Computed values

We ran r2SCAN on r2SCAN+rVV10 geometries on a C atom (bonded to 3 H and B, and to Ti of the surface; one of 2 alike) of intact adsorbed BMe3 on pristine TiN(100) (adsorbate coverage of 0.86 per nm²) and found that its Bader effective charge of carbon in the ground state is -0.68 e.
We ran r2SCAN on r2SCAN+rVV10 geometries on a C atom (bonded to H and 2 C; one of 3 alike) of intact adsorbed pyridine on (001) facet of monoclinic-phase HfO$_{2}$, fluorinated to 7.6 bridging F per nm² (adsorbate coverage of 0.95 per nm²) (remark: one of several forms of this termination; the surface is metastable, as it has a lower form) and found that its Bader effective charge of carbon in the ground state is 0.07 e, its final-state partial charge on C from Bader analysis, including the charge of the core hole is -1.22 e, its gain in QTAIM electron population of the adsorbate due to the core hole (exaggerates the charge transfer) is 0.10 and its difference between the highest and lowest initial-state C 1s shifts of like atoms is 0.33 eV.